First-principles data

When a tetragonal P4mm PbTiO₃(001) ferroelectric capacitor with Pt(001) electrodes under short-circuit boundary conditions (16 cation planes thick, ending in TiO2 below and PbO above, fcc Pt strained to fit the film, abrupt single-domain model, polarized away from the top interface, planes counted from the interface that the polarization points away from) is calculated with r2SCAN+rVV10 (remark: not checked against measurements), the polar cation–anion offset (out of plane, cation plane no. 7) is 0.34 Å, the polar cation–anion offset (out of plane, cation plane no. 8) is 0.27 Å, the polar cation–anion offset (out of plane, cation plane no. 9) is 0.34 Å, the polar cation–anion offset (out of plane, cation plane no. 10) is 0.27 Å, the polar cation–anion offset (out of plane, cation plane no. 11) is 0.34 Å and the polar cation–anion offset (out of plane, cation plane no. 12) is 0.27 Å.
We ran HSE on interstitial hydrogen in amorphous indium gallium zinc oxide (In:Ga:Zn = 10:1:1) (remark: a learned potential made the glass; not checked against measurements; in r2SCAN it would probably ionise first at some sites) and found that its std. dev. of the lowest single-hop energy barrier over sites, H migration among metal sites, charge state -1 is 0.42 eV.